Simulation summary

Formula  Case  Method  sum of Al atomic spin populations [electrons]  sum of N atomic spin populations [electrons]  sum of Sc atomic spin populations [electrons]  sum of Zr atomic spin populations [electrons]
2H-AlN  Zr–Sc complex (ZrAl–ScAl), q = 0, S = 1/2, approximately C1 symmetry  HSE  0.14  0.24  0.29  0.32